- Mg3Se2Te [P3m1, #156], +1.5% (0001) biaxial strain: PBEsol out-of-plane strain normal to (0001) -1.598 %
- NaVSi2O6 pyroxene: r2SCAN net spin moment 0.0 μB/atom
- HfSnNbSe6 [P3m1]: rev-vdW-DF2 density of states within about 0.2 eV of the Fermi energy 0.306 states/eV per atom
- AlB3N3P [Pmm2]: GFN1-xTB (tight binding) (remark: doubtful) reciprocal of the direction-averaged inverse hole effective mass 0.920 m_0
- H4FeO2Cl2 [C2/m], +1.5% biaxial strain in the (010) plane: r2SCAN theoretical band gap 0.0 eV
- NiFe [Pm-3m]: PET-OMat-S (machine-learned potential) E − E(CuPt-type) 87.57 meV atom⁻¹
- silicon dioxide [P6222, #180]: Vashishta (force field) lowest optical phonon frequency at Γ (imaginary shown as negative) -101.0 cm-1
- ordered W0.5Mo0.5S2 [P-6m2, #187], +2.25% (0001) biaxial strain: PET-OMat-S+D3(BJ) (machine-learned potential) lowest optical phonon frequency at Γ (imaginary shown as negative) 25.45 cm-1
- Be5S4Se [I-4m2]: LDA E_f -1.1 eV/atom
- YPtSn2 intermetallic [P4/mmm, #123]: PBEsol (remark: doubtful) ⟨v_F⟩ 6.448 10⁵ m/s
- Mg4GeSiO8 [P3m1, #156]: PBEsol a-axis lattice constant 5.968 angstrom, length of lattice vector c 4.871 angstrom, mass per unit volume 3.602 g/cm3, mean nearest-neighbour (NN) spacing 1.808 angstrom
- TiGe [P63/mmc]: MACE-MPA-0 (machine-learned potential) B_0 92 GPa
- Co3NiPt4 intermetallic [Im-3m, #229]: BLYP density of states within about 0.2 eV of the Fermi energy 1.751 states/eV per atom, spin polarisation in the vicinity of the Fermi level -82.53 %, highest spin magnetic moment among all atomic sites 1.984 μB
- ordered AlAs0.5Sb0.5 [R3m, #160], -1% (11-20) biaxial strain: PBEsol+D3(BJ) strain-induced change in total energy 1.957 meV atom⁻¹, average in-plane stress (tensile positive) -1.309 GPa
- Li2AgBi intermetallic [Fm-3m, #225]: LDA B_0 55 GPa
- Ti2Pt2SiGe [P-4m2]: r2SCAN (remark: without LO-TO splitting) ω_max(Γ) 342 cm-1